Computed values

Te6Ti2Zr (space group P-31m), 2D slab, number of layers: 2 | rev-vdW-DF2 | work function Φ: 5.11 eV
Au2Zn3 (space group Fdd2), (100)-oriented surface, film thickness 6.9 Å | r2SCAN meta-GGA | work function Φ: 4.63 eV
YC (yttrium monocarbide) (space group C2/m), (010)-oriented surface, film thickness 7.0 Å | GGA-PBEsol | work function Φ: 3.15 eV
C2RhU2 (space group I4/mmm), (001)-oriented surface, film thickness 12.3 Å | PBEsol+SOC | work function Φ: 3.21 eV
IrNi2Zn3Zr3 (space group P-62m), (10-10)-oriented surface, film thickness 6.1 Å | HSE06 hybrid DFT | work function Φ: 3.61 eV
Co2Mo (space group P63/mmc), (10-10)-oriented surface, film thickness 4.0 Å | GGA-PBEsol | work function Φ: 4.39 eV
InSn (space group P-6m2), (11-20)-oriented surface, film thickness 19.4 Å | optPBE-vdW (remark: doubtful: the cells may differ in a second way, such as a distortion that only some of them made, so their differences needn't come from the stated change) | work function Φ: 4.11 eV
Ni2AsSe2 (space group P63/mmc), sheet, 2 layers | r2SCAN meta-GGA | work function Φ: 5.36 eV
GeHfTe, thin film exposing the (100) face, ca. 10 Å thick, outermost germanium exchanged for tin | r2SCAN meta-GGA | work function Φ: 4.32 eV
CoGe2 (cobalt digermanide), thin film exposing the (100) face, ca. 7 Å thick, outermost cobalt exchanged for nickel | r2SCAN meta-GGA | work function Φ: 4.79 eV
V3Mo8 (space group C2/m), (100) surface, 14.1 Å film | BEEF-vdW | work function Φ: 4.49 eV
InPt3 (space group P63/mmc), (0001)-oriented surface, film thickness 9.2 Å | OFR2 | work function Φ: 5.08 eV
Ge4VW (space group P4/mmm), (110)-oriented surface, film thickness 9.3 Å | r2SCAN meta-GGA | work function Φ: 4.33 eV
AsSc2 (space group P4/nmm), (101)-oriented surface, film thickness 13.9 Å | r2SCAN meta-GGA | work function Φ: 3.06 eV
ordered W0.5Mo0.5GeSi (space group P4/mmm), (110)-oriented surface, film thickness 9.2 Å | HSE12s+SOC | work function Φ: 4.30 eV
Cu2InIrSc4 (space group R-3m), (11-20)-oriented surface, film thickness 9.3 Å | r2SCAN meta-GGA | work function Φ: 3.63 eV
Mo2Si6W (space group Fmmm), (001)-oriented surface, film thickness 20.3 Å | HSE12+SOC | work function Φ: 3.92 eV
CaRuP, (100) film, about 12 Å thick (on the ordered crystal's own axes), with La for the outermost Ca | HSE12 | work function Φ: 2.69 eV
B2CoNb (space group Pnma), (010)-oriented surface, film thickness 4.7 Å | DFT-LDA | work function Φ: 4.65 eV
BiCs2F6 (space group Fm-3m), (111)-oriented surface, film thickness 21.5 Å | HSE06 hybrid DFT | work function Φ: 5.85 eV
AlBiPt2Zr2 (space group I-42d), (110)-oriented surface, film thickness 6.7 Å | HISS+SOC | work function Φ: 4.01 eV
Ti5TaN6 (space group C2/m), (010) surface, 9.0 Å film | r2SCAN+D3(BJ)-ATM+SOC | work function Φ: 2.89 eV
TiSi2-type Al2Ru, (010)-oriented surface, film thickness 8.0 Å | DFT-LDA | work function Φ: 4.95 eV
C3HfTaV (space group I4mm), (100)-oriented surface, film thickness 6.3 Å | r2SCAN+rVV10 | work function Φ: 4.12 eV